First-principles data

r2SCAN run on Mn6IrGa (Fm-3m) finished: shear modulus = 65 GPa, Young's modulus = 147 GPa
r2SCAN run on Ti3W5Ru2 (P4/mmm) finished: shear modulus = 124 GPa, Young's modulus = 321 GPa
r2SCAN run on Sr2AlRu2VO10 (C2) finished: shear modulus = 36 GPa, Young's modulus = 97 GPa
r2SCAN+U run on NiFeGaO4 (Imma) finished: shear modulus = 80 GPa, Young's modulus = 213 GPa
r2SCAN+rVV10 run on chalcopyrite silver aluminum telluride finished: shear modulus = 17 GPa, Young's modulus = 46 GPa
r2SCAN run on ErCrCoSi2 (Cmme) finished: shear modulus = 76 GPa, Young's modulus = 189 GPa
r2SCAN run on Pd2HgPb (Fm-3m) finished: shear modulus = 19 GPa, Young's modulus = 54 GPa
r2SCAN+U run on Mg5VO6 (P-3m1) finished: shear modulus = 130 GPa, Young's modulus = 311 GPa
r2SCAN+rVV10 run on lead-tin yellow type I (Pb2SnO4) (Pbam) finished: shear modulus = 16 GPa, Young's modulus = 43 GPa
r2SCAN+U run on CuCrO3 (Im-3) finished: shear modulus = 102 GPa, Young's modulus = 267 GPa
r2SCAN run on MnFeCo2Al3 (I4mm) finished: shear modulus = 108 GPa, Young's modulus = 257 GPa
r2SCAN+rVV10 run on OsSbSe (P2_1/c) finished: shear modulus = 100 GPa, Young's modulus = 246 GPa